Simulation summary

| compound | space group | case | theory | remark | result |
|---|---|---|---|---|---|
| SiSO | I212121 | - | DD-RSH-CAM | - | computed E_gap 6.06 eV |
| Ba3MnSb2O6 | P-3m1 | (10-10) surface plane, film 10.0 angstroms in thickness | r2SCAN | - | valence band maximum below the vacuum level 3.13 eV |
| ferroelectric LiTaO3 | R3c | Ru substituting for Li, 1 in 8 | r2SCAN | - | substitution energy 5.82 eV |
| VMo2TaS8 | Pmm2 | neutral sulfur vacancy (Vac(S)) (next to 2 Mo and 1 V), 24-atom supercell, elemental reference states | HSE06+D3(BJ) | doubtful: it includes the strain energy of another functional's geometry | E_form 3.40 eV |
| NaBeP | P4/nmm | - | PBEsol | - | hole conductivity effective mass (directional harmonic mean) 0.360 m₀; G_VRH 38.14 GPa; VRH-averaged elastic modulus E 92.32 GPa; C11 137.4 GPa; C12 22.67 GPa |
| FeCo2NiSe6 | R3 | neutral Se vacancy (site 2 of 2), 30-atom cell | TM | - | density of states within about 0.4 eV of the Fermi energy 0.631 states/eV per atom; near-EF spin polarization -4.61 %; net spin magnetization integrated over the cell 7.919 Bohr magnetons; maximum atom-resolved spin moment 2.202 Bohr magnetons |
| Ir5Sn7 | I4mm | Pt substituting for Ir (9-fold site), 1 in 15 | r2SCAN | - | density of states within about 0.4 eV of the Fermi energy 0.321 states/eV per atom |
| BaZn2Sb2 | P4/nmm | - | PET-OMat-S (machine-learned potential) | - | atomic volume 27.4 A^3/atom |
| Hf3MnN | Cmcm | - | PBEsol | - | θD from the mean sound velocity 325.0 K |
| Sc2RhGa3 | P63/mmc | - | PET-OMat-S (machine-learned potential) | - | G_VRH 60.59 GPa; VRH-averaged elastic modulus E 152.5 GPa; C11 168.3 GPa; C12 65.55 GPa; C13 72.88 GPa; C33 191.7 GPa |
| Pb5HgTe6 | C2/m | neutral lead vacancy (V(Pb)) (site 3 of 3), 36-atom supercell | HSE06 | - | computed largest energy gap near the Fermi level 0.202 eV; computed gap between the highest occupied and lowest unoccupied levels 0.000 eV |
| Sr2Cu2CoO2Se2 | I4/mmm | (100) surface plane, film 5.8 angstroms in thickness | PBEsol | - | work function 3.46 eV |
| Hg2SnSiAs4 | I-4 | (100) surface plane, film 9.0 angstroms in thickness | HSE06 | - | computed E_gap 1.10 eV |
| Sb6SeTe8 | C2/m | - | rVV10 | - | enthalpy of formation -0.14 eV/atom |
| Pt2Pd7 | P-31m | (11-20) surface plane, film 7.1 angstroms in thickness | HSE06 | - | work function 5.17 eV |
| ZnBi2O6 | P-31m | (11-20) surface, 8.2 Å film | PBEsol | - | electron affinity 6.99 eV |